Task: estimate the PBEsol result for disorder due to antisite defects in CoAl (cobalt aluminide) in Pm$\bar{3}$m, #221 (degree of long-range order 0.75 on a scale from 0 (random) to 1 (ordered), ferromagnetic initial guess) (remark: from only two cells).
Answer: typical distance from Al to the nearest Al 2.58 Å, typical distance from Al to the nearest Co 2.40 Å and typical distance from Co to the nearest Co 2.50 Å

Task: estimate the PBEsol result for antisite disorder in ScAl in Pm-3m (long-range order parameter 0.00, where 1 is ordered and 0 random, begun with parallel moments) (remark: the lattice partly rebuilt itself on relaxing; a cell changed shape, which a film might not allow; relaxed without spin).
Answer: typical distance from Al to the nearest Al 2.67 Å, typical distance from Al to the nearest Sc 2.84 Å and typical distance from Sc to the nearest Sc 3.03 Å